DFT results

| Crystal | Space group | Functional | Result |
|---|---|---|---|
| Ni14TiSi | P4/mmm | r²SCAN | states at the Fermi level 1.23 per eV per atom |
| PdFeHf2Sb2 | I-42d | r²SCAN | field gradient Vzz (Sb) -4.55 ×10²¹ V/m²; field gradient's asymmetry (Sb) 0.86; quadrupole coupling size (Sb) 59.8 MHz; highest NQR line (Sb) 16.2 MHz |
| V4CP2N | P-3m1 | r²SCAN | volume 11 Å³/atom |
| AgPd7P2 | I4/mmm | r²SCAN | reflectance (450 nm) 48 %; reflectance (550 nm) 50 %; reflectance (633 nm) 54 %; reflectance (650 nm) 55 % |